Computed values

Crystal & Symmetry & System & Functional & Remark & Result \\
\hline
baddeleyite-type hafnium oxide & - & nitrogen–tantalum complex (N(O)–Ta(Hf)), on O bonded to 4 Hf at 2.20 Å on average, magnetization 1 μB per cell at charge +1 and 0 μB per cell at charge 0, not the lowest-energy form at charge +1 & HISS & one charge is never the lowest (negative U); such values missed their lab check & vertical emission energy if radiative (electron capture at charge +1) 3.33 eV; vertical photoionization energy (electron release from charge 0) 6.07 eV \\
diamond cubic Si & Fd-3m & Zn on Si's site next to interstitial Si, net spin 0 μB at charge +2 and 1 μB at charge +1 & DD-r²SCAN & it has rearranged away from the named sites; such values missed their lab check & vertical emission energy if radiative (electron capture at charge +2) 0.88 eV; vertical photoionization energy (electron release from charge +1) 0.90 eV; vertical emission energy if radiative (hole capture at charge +1) 0.24 eV; vertical photoionization energy (hole release from charge +2) 0.27 eV \\